Simulation summary

According to r²SCAN, WTe2 (Pa-3) (remark: doubtful: it includes the strain energy of another functional's geometry) has an E$_f$ of 0.44 eV/atom. In experiments on WTe2 (Pmn21), the formation enthalpy is -38 kJ/mol, or -0.131 eV/atom (single crystal, 298.15 K, fluorine combustion calorimetry).

According to PBE+U, Gd$_4$IrSn (F-43m) has an E$_f$ of -0.58 eV/atom.

At the vdW-DF level, HfZr$_2$TiS$_8$ (Amm2) (remark: doubtful: it relaxed to a cell whose proportions differ from the given one's by over 8%) shows an E$_f$ of -1.67 eV/atom.

According to LDA, ZrMoN$_2$ (Pmm2) (remark: doubtful: it includes the strain energy of another functional's geometry) has an E$_f$ of -1.61 eV/atom.

According to LDA, WMoS$_4$ (P-6m2) (remark: doubtful: it includes the strain energy of another functional's geometry) has an E$_f$ of -1.05 eV/atom.

At the MACE-MPA-0 (machine-learned potential) level, GaAlSb2 (P3m1) shows an E$_f$ of -0.17 eV/atom.

At the PBE+D3 level, CsCl-type LiCl (remark: doubtful: it includes the strain energy of another functional's geometry) shows an E$_f$ of -1.69 eV/atom. Experimentally, LiCl (Fm-3m) has a formation enthalpy of -408.6 kJ/mol (298 K).

At the PBE+D3 level, Ga$_4$TeSe$_2$S (P3m1) (remark: doubtful: it includes the strain energy of another functional's geometry) shows an E$_f$ of -0.53 eV/atom.

According to PBE+U, K$_3$MnSn$_2$O$_7$ (C2/c) has an E$_f$ of -1.87 eV/atom.

At the LDA level, a free-standing 2D crystal of Sn$_2$Se$_3$Te (remark: doubtful: it includes the strain energy of another functional's geometry) shows an E$_f$ of -0.17 eV/atom.

At the AM05 level, NbW (I4$_1$/amd) (remark: doubtful: it includes the strain energy of another functional's geometry) shows an E$_f$ of -0.04 eV/atom.

According to r²SCAN, γ-Ta$_5$Si$_3$ (remark: doubtful: it includes the strain energy of another functional's geometry) has an E$_f$ of -0.53 eV/atom. Experimentally, Ta5Si3 (I4/mcm) has a formation enthalpy of -76 kcal/mol (298 K).

At the PBEsol level, Rb2Pd3Se4 (Fddd) shows an E$_f$ of -0.70 eV/atom.

According to LDA, MgZnGe$_2$O$_6$ (R3) has an E$_f$ of -2.21 eV/atom.

According to PBE+D3(BJ), AgAlOSe (R3m) has an E$_f$ of -1.04 eV/atom.

At the PBEsol level, NbTa$_5$C$_6$ (P-3m1) shows an E$_f$ of -0.68 eV/atom.

At the PBE+D3 level, In$_2$Al$_5$P$_2$Sb$_5$ (Cm) (remark: doubtful: it includes the strain energy of another functional's geometry) shows an E$_f$ of -0.22 eV/atom.

According to PBE, anti-Ruddlesden-Popper Ba$_4$Sb$_2$O (I4/mmm) has an E$_f$ of -1.55 eV/atom.

At the r2SCAN+rVV10 level, SnBiBr (P3m1) shows an E$_f$ of -0.22 eV/atom.

According to PBEsol, TiTaCo$_2$ (Pmm2) (remark: doubtful: it includes the strain energy of another functional's geometry) has an E$_f$ of -0.28 eV/atom.

At the LAK level, NaAgSe (I4/mmm) (remark: doubtful: the cell isn't fully relaxed) shows an E$_f$ of -0.72 eV/atom.

According to PBE+U, Li8NiO5F (P63) has an E$_f$ of -2.06 eV/atom.

According to revPBE, Pb$_2$SSe (R-3m) has an E$_f$ of -0.61 eV/atom.

According to PET-OMat-S (machine-learned potential), LiCuBr2 (P-4m2) (remark: doubtful: it includes the strain energy of another functional's geometry) has an E$_f$ of -0.97 eV/atom.